Simulation summary

The Al_Si-Al_Si complex in hafnium orthosilicate (HfSiO4) (space group I41/amd, No. 141) (charge -1, spin 1/2, about Cs symmetry, nucleus: Hf with 8 O at 2.09 to 2.33 Å, 2.33 Å from the atom with the most spin) was studied in HSE (remark: this charge is never the stable one; the isotropic part lacks core polarization), where its smallest-magnitude principal value of the ¹⁷⁷Hf hyperfine tensor equals -9.90 MHz, its ¹⁷⁷Hf HFC principal value Aii (second largest in magnitude) equals -10.2 MHz and its ¹⁷⁷Hf principal hyperfine coupling constant (largest in magnitude) equals -11.6 MHz.

Within r²SCAN, Co substituting for Si at the Σ11 (113)[1-10] symmetric tilt grain boundary in fluorite NiSi2 (one solute atom per 0.72 nm²) (remark: not checked against measurements; the cut leaves faces that lie above the crystal's plain ones) is found to have a Rice-Wang embrittlement energy per solute atom, signed negative for embrittlers and positive for cohesion enhancers, solute at its lowest-energy site on either fracture surface of 0.71 eV, a change in work of separation per area, solute in the most favourable surface site on either side of the fracture of 0.16 J m-2 and a free-surface segregation energy ΔE_seg^FS in NiSi2, relative to the solute on a substitutional bulk site, for the most stable site on either fracture surface (negative = segregation favored) of 0.34 eV.

An In atom (neighbours O at 2.08, 2.10, 2.21, 2.22, 2.30 and 2.33 Å; nearest metal Zn at 2.97 Å; 2.53 Å from the defect) at an O vacancy (charge +2; the missing O was bonded to 3 In and 1 Zn; nearest metals In at 2.0 Å, Zn at 2.4 Å, In at 2.5 Å, In at 2.6 Å and Zn at 3.2 Å) in a-InZnO (In:Zn = 2:1) was studied in LAK on r2SCAN geometries (remark: such values missed their lab check, which had only other elements; a learned potential made the glass; the sign means little, as η is near 1), where its C_Q(¹¹⁵In) equals 176 MHz and its electric-field-gradient (EFG) asymmetry η equals 0.99.

a stack of α-In2Se3 (fourfold side up), α-In2Se3 (fourfold side down) and α-In2Se3 (fourfold side down) (bottom to top) in AcBbA CaAbC BcCaB stacking (sites lettered from the bottom, anions in capitals) was studied in DFT-LDA (remark: not checked against measurements), where its lattice constant set equal to that of the freestanding monolayer equals 3.982 Å.

Within r²SCAN, an O atom (bonded to 1 In and 2 Ga; 2.91 Å from the defect) at an O vacancy (charge +2; the missing O was bonded to 1 In and 2 Ga; nearest metals Ga at 2.1 Å, In at 2.3 Å, Ga at 3.1 Å, Ga at 3.5 Å and In at 3.6 Å) in a-InGaO (In:Ga = 1:5) (remark: not checked against measurements; a learned potential made the glass; without the cell's charged background, about 0.2 eV higher per unit of positive charge; with the core hole its sign may differ) is found to have an initial-state oxygen 1s core-electron binding energy minus its mean value in the film without defects of 0.35 eV and an initial-state O 1s core-level binding energy shift relative to the same atom in the defect-free structure of 0.24 eV.

Si3Ge (P-4m2) with a substitutional Be concentration of 7.5×10²⁰/cm³ (6.25% of Ge lattice sites) (atomically ordered alloy, neutral dopants on a regular lattice, r2SCAN cell of the dopant-free crystal, SOC off) was studied in TASK on r2SCAN geometries (remark: the same calculation in HSE06 missed its lab check), where its calculated Δ(EC − EV) of the pristine host with the same density p of jellium-compensated holes equals 0.034 eV, its conductivity effective mass of the undoped host with an equal hole concentration in jellium equals 0.346 m_0 and its bare plasma frequency ωp of the pristine host at equal hole density in a uniform neutralising background equals 2.45 eV.

Within HSE06 ΔSCF on r2SCAN+rVV10 geometries, a Mo atom (in F4HMoO; bonded to 4 F and O, and to 2 O of the surface) of the adsorbed product of the step O-MoF5* + H2O → O-MoF4(OH)* + HF (earlier: MoF6 binds at O-H and loses F as HF) on InGaZnO4 (amorphous, 6.9 surface OH per nm²) (at a coverage of 0.86/nm²) (remark: not checked against measurements; one small patch, and a learned potential made the glass; the surface is metastable, as it has a lower form; the product may have lower forms; less sure, as electrons probably drifted into a level that the hole pulls down; less sure for a transition metal in a compound) is found to have a Mo 3d5/2 binding energy shift relative to Mo bonded to 6 F in gas-phase MoF6 of -4.82 eV.

Within r2SCAN-D4/SMD//B3LYP-D4, germanium–germanium bond cleavage of Ge(OH)3–GeH3 by acid hydrolysis with H3O⁺ in water, modelling germanium (associative pathway, 3 additional explicit waters, etchant concentration 1 mol/L) (remark: this method missed its lab check; the change with temperature is unreliable; probably too high, as the hydronium must stay beside the bond; ωB97M-V's barriers for Ge and SiGe are far above those from measured etch rates) is found to have a log₁₀(k_TST/s⁻¹) per bond (80 °C, [etchant] = 1 M) of -17.8 and a log₁₀(k_TST/s⁻¹) per bond (160 °C, [etchant] = 1 M) of -14.3.

The reaction Si-C + H2S → Si-SH + H-C of one molecule with one Si-C bond in H-free amorphous silicon oxycarbide with 9 at.% C (Si42C10O64 model) (at one 1.97 Å bond picked for a low product, with the attacked Si bonded to 3 O and 1 C, and the leaving C to 4 Si at angles of 100°, 110° and 111° to the bond, with the molecule beside it, before it reacts) was studied in r2SCAN+rVV10 (remark: the glass is a bond-switching model), where its distance between the attacked Si and the leaving C equals 1.97 Å, its Si–S_mol distance at the attacked Si equals 5.37 Å, its S–H distance (S from the molecule, H the transferred atom) equals 1.34 Å and its interatomic distance between the departing C and the migrating H equals 5.32 Å.

Within HSE, Sb_Hf in HZO (HfZrO4) (space group Pc, No. 7) (net spin moment: 0 μB for charge +1, 1 μB for charge 0) (remark: one charge is never the lowest (negative U)) is found to have a generalized coordinate change ΔQ, charge states +1/0 of 2.78 amu^½ Å and a ΔR_max between charge states +1 and 0 of 0.32 Å.

W on Ga's site in α-Ga2O3 (space group R-3c) (charge +3) was studied in r2SCAN + T-matrix (remark: not checked against measurements; the defect's scattering is probably a little low; a charged defect's resonance can depend on the cell's size), where its lowest resonant phonon-scattering frequency, sharp or broad, from the scattering phase shifts equals 2.8 THz.

Mo_i in 4H-silicon carbide (4H polytype, charge state +3, S = 3/2, approximately C_3v symmetry) was studied in HSE (remark: the ground state is unsure), where its total net spin on carbon atoms equals 1.10 electrons, its total net spin on molybdenum atoms equals 1.54 electrons and its total net spin on silicon atoms equals 0.35 electrons.